DFT results

Calculations on VNi2Te3 (P21/m, #11) with SOGGA yield a calculated band gap of 0.00 eV.
With DFT-LDA, we obtain for the (001) surface of CaIrIn4 (Pmma) (22.3 Å film) (remark: doubtful: it includes the strain energy of another functional's geometry) an E_surf of 1.13 J/m2.
Calculations on a neutral Ga-site vacancy in MgHfRhGa (F-43m, #216) (32-atom supercell, referenced to the pure elements) with GGA-PBEsol yield a defect formation enthalpy ΔHf of 1.26 eV.
With HSE, we obtain for Mn substituting for Ti in tetragonal PbTiO3 (P4mm) (1 in 8) a calculated widest gap in the density of states around EF of 2.130 eV, a calculated E_LUMO − E_HOMO of 2.130 eV, a M_tot per cell of 3 μ_B and a highest spin moment of any atom of 2.878 μ_B.
Calculations on a Ga substitutional on Fe in Ba2FeWO6 double perovskite (Fm-3m, #225) (1 out of 4) with r²SCAN yield an a of 8.097 angstrom, an average nearest-neighbor distance at the 6-coordinate dopant site of 2.041 angstrom and a relative change in volume per atom of -0.142 %.
With r²SCAN, we obtain for a neutral Si-site vacancy in SrZn2AlSi (I4mm, #107) (cell size N_atoms = 25) an average outward displacement of the defect's nearest neighbors of 0.108 angstrom and a maximum host-atom displacement of 0.158 angstrom.
Calculations on the (110) surface of SrTl (Pm-3m, #221) (8.5 Å slab) with r²SCAN yield an average distance from each atom to its closest neighbor of 3.505 angstrom, a film thickness t from the outermost nuclear positions of 5.787 angstrom and a shortest interatomic distance of 3.486 angstrom.
Calculations on the (010) surface of RbAu2PSe4 (I222, #23) (12.0 Å slab) with GGA-PBEsol yield an ionization energy of 4.93 eV.